DFT results

At the LDA level, the (0001) surface plane of corundum-type titanium(III) oxide (9.3 Å slab) (remark: doubtful: it includes the strain energy of another functional's geometry) shows a surface energy σ of 1.99 J m⁻².
According to PBE, the (11-20) surface of MgZnO2 (R-3m) (6.1 Å film) has a surface energy σ of 1.64 J m⁻².
According to PBEsol, the (10-10) surface plane of lithium hexafluoroaurate (LiAuF6) (R-3) (5.8 Å slab) has a surface energy σ of 0.54 J m⁻².
According to r²SCAN, the (10-10) surface of MoN (P63/mmc) (12.3 Å film) (remark: doubtful: it includes the strain energy of another functional's geometry) has a surface energy σ of 2.23 J m⁻².